monoclinic InGaZnO<sub>4</sub> [P2/m], fluorine substituting for oxygen, with its cations ordered, in its lowest form at each charge
functional: HSE
remark: not checked against measurements
relaxation volume (charge +1, Fermi level at the valence band top): 4.3 Å³
relaxation volume (charge +1, Fermi level at the conduction band bottom): 8.0 Å³
slope of the formation energy with tensile biaxial strain in the (001) plane (charge +1, Fermi level at the valence band top): 46 meV/%
slope of the formation energy with tensile strain under uniaxial stress along [100] (charge +1, Fermi level at the valence band top): 7 meV/%

Cl-covered Si(001)-(2×1) with rebonded SB step edges, apart from the reacting sites, reaction Cl* + H* → HCl(g) (recombinative desorption) at two neighbouring rebonded atoms at a step's foot (Ge-Cl and Ge-H), 4.73 nm² cell
functional: transition-state theory on r²SCAN+rVV10
remark: this method missed its lab check on barriers; a state with two lone dangling bonds may have a lower, spin-polarized form; the products lie above the transition state; the saddle may be that of another motion
log10 of the rate constant of crossing the barrier in s⁻¹ (400 °C): -0.2
log10 of the rate constant of crossing the barrier in s⁻¹ (600 °C): 3.2
log10 of the rate constant of crossing the barrier in s⁻¹ (800 °C): 5.3
log10 of the rate constant of crossing the barrier in s⁻¹ (1000 °C): 6.7

elementary step CHCHCH* + * → C<sub>2</sub>H<sub>2</sub>* + CH* on Si-terminated TaSi<sub>2</sub>(10-12)
functional: rev-vdW-DF2
remark: not checked against measurements
reaction energy (each species adsorbed separately): 0.25 eV

amorphous In-Ga oxide (In:Ga = 2:1), O atom (bonded to 2 In and 2 Ga; to 1 In and 2 Ga without the defect; 3.48 Å from the defect) at interstitial H (charge -1; as a hydroxyl; nearest metals Ga at 2.3 Å, In at 2.6 Å, Ga at 2.7 Å, In at 3.0 Å and Ga at 3.5 Å)
functional: LAK on r²SCAN geometries
remark: such values missed their lab check; a learned potential made the glass; it may ionize in a larger cell; metals trap two of the electrons, and in HSE06 such forms are almost never as stable as charge +1; includes a lasting rearrangement of the glass; the sign means little, as η is near 1
quadrupole coupling C_Q of ¹⁷O: 2.80 MHz